Computed values

HSE06 on r2SCAN geometries gives an O atom (neighbours Zn at 1.97 Å (which has 5 O), Ga at 1.97 Å (4 O), In at 2.19 Å (3 O), In at 2.22 Å (6 O); 3.6 Å from the defect) at an O vacancy (charge 0; the missing O was bonded to 3 In; nearest metals In at 1.5 Å, In at 2.3 Å, In at 2.8 Å, In at 3.8 Å and In at 3.9 Å) in In-Ga-Zn oxide (amorphous, 4:1:1 metal atomic ratio) (remark: such values missed their lab check; a learned potential made the glass; includes a lasting rearrangement of the glass) an electric quadrupole coupling constant C_Q of the O-17 nucleus of 2.08 MHz and a quadrupolar asymmetry of 0.77.

PBEsol ΔSCF on r2SCAN+rVV10 geometries gives an O atom (in C5H7O2; bonded to C, and to Ir of the surface; O-C 1.25 Å, O-surface Ir 2.14 Å) of the adsorbed product of the step Cu(acac)2 → Cu(acac)* + acac* on adsorbate-free Ir (111) facet (surface concentration Γ = 0.98 nm⁻²) (remark: its lab check passed, but had no case like this; the product may have lower forms) an O 1s core-level binding energy (CLBE, Fermi-level reference, aligned to one measured peak) of 531.36 eV.

RPBE on r2SCAN+rVV10 geometries gives an MFM capacitor at V = 0 (film: Pca21 Hf<sub>0.5</sub>Zr<sub>0.5</sub>O<sub>2</sub> (001), both electrodes: TiN (111) with Ti termination) (8 cation planes thick, ordered alloy, rock-salt TiN strained to fit the film, abrupt single-domain model, polarization counted from cubic fluorite, with Y in place of all the outermost cations and 1/2 O removed for each outermost cation at its top interface, polarized toward the top interface) (remark: not checked against measurements) an internal electric field along the film normal (positive along the polarization) of -1.4 MV/cm.

HSE06-D3//r2SCAN+rVV10 predicts that EtSH adsorbed on bare amorphous Al2O3 (intact molecule, surface coverage 0.90 nm^-2) (remark: not checked against measurements; one small patch, and a learned potential made the glass; at best metastable, as a reacted form is lower in r2SCAN+rVV10) has an adsorption energy (negative if bound) of -1.27 eV.

r2SCAN+rVV10 gives the band of the Hf-Cl stretch of Cl bonded to Hf (2 modes per cell) at the reacting site after the step O-HfCl3* + H2Se → O-HfCl2(SeH)* + HCl (earlier: HfCl4 binds at O-H and loses Cl as HCl) on OH-terminated α-cristobalite SiO<sub>2</sub>(101) with 4.9 single Si-OH groups per nm² (1.6 nm² surface cell) (remark: the product may have lower forms) an avg. bond length (stretching bonds) of 2.343 Å and a k<sub>∥</sub> (Cartesian, interatomic, along the bond) of 13.0 eV/Å².

r²SCAN gives an In atom (bonded to 5 O; to 4 O without the defect; 3.77 Å from the defect) at an O vacancy holding one H (charge -1; as H on metal; the missing O was bonded to 3 In and 1 Zn; nearest metals In at 1.8 Å, In at 2.3 Å, Zn at 2.7 Å, In at 3.7 Å and In at 3.8 Å) in amorphous In-Zn oxide (In:Zn = 2:1) (remark: such values missed their lab check, which had only other elements; a learned potential made the glass; it may ionize in a larger cell; metals trap two of the electrons, and in HSE06 such forms are almost never as stable as charge +1) a quadrupole coupling constant C_Q of ¹¹⁵In of -301 MHz and a quadrupolar asymmetry of 0.64.

ωB97M-V//ωB97X-D3(BJ) gives gaseous CoCp(CO)(thf) (name: carbonyl(cyclopentadienyl)(tetrahydrofuran)cobalt) (remark: not checked against measurements; a ground state's spin is unsure; spin-contaminated) an IP_vert of 6.31 eV and an adiabatic electron affinity (optimised anion fragmented but still loosely held together) of 0.69 eV.

r²SCAN gives Sn impurity in hexagonal NbSi<sub>2</sub> (P6<sub>2</sub>22) (chemical-potential range limited by precipitation of the pure elements or by vacancies forming spontaneously, without other compounds as competing phases) (remark: this method missed its lab check) an activation energy for Si-vacancy-mediated diffusion at equilibrium under Nb-rich conditions, referenced to the most stable site of 2.23 eV and an equilibrium E<sub>a</sub> for Si-vacancy-assisted diffusion from the ground-state site, Si-rich of 3.03 eV.

r²SCAN predicts that a substitutional Hg impurity at the Sn site in rutile SnO<sub>2</sub> (P4<sub>2</sub>/mnm) (total magnetic moment 1 μB for q = -1 and 0 μB for q = -2) (remark: this method missed its lab check) has a (-1/-2) defect level above the top of the valence band of 1.58 eV and a (-1/-2) defect level below the bottom of the conduction band of 0.20 eV.

r2SCAN+rVV10 predicts that the etch step CCl4(g) → CCl3 (near the surface, with no covalent bond to it) + Cl (on 2 Zr), where the CCl3 is held as a cation (CCl4 breaking its C-Cl bond) on adsorbate-free m-ZrO<sub>2</sub>(001) (1.07 nm² supercell) (remark: the saddle may be that of another motion; the surface is metastable, as it has a lower form) has a TS Bader partial charge on the reacting Zr atom of 2.63 e, a TS Bader partial charge on the reacting O atom of -1.25 e, a TS Bader partial charge on the reacting C atom of 0.48 e and a TS Bader partial charge on the reacting Cl atom of -0.66 e.

r²SCAN predicts that Ar<sub>i</sub> migration in tetragonal AlTiN<sub>2</sub> (I4<sub>1</sub>/amd) (kick-out geometry at rest (Ar replaces N, which is ejected), at the highest saddle point of 3D diffusion, nearest neighbours 2 Al + 4 N + 2 Ti, N host atoms relaxed off their sites) has a q<sub>Bader</sub>(Ar) of -0.34 e and an Ar Bader volume of 12.7 Å3.

PBEsol gives a defect pair of an O interstitial defect and substitutional N in Ge-I (at the measured lattice, charge +1, Cs symmetry, local vibrational mode: the highest of 5, an asymmetric Ge-O-Ge stretch) a harmonic vibrational frequency (64-site supercell, single k-point) of 810 cm⁻¹.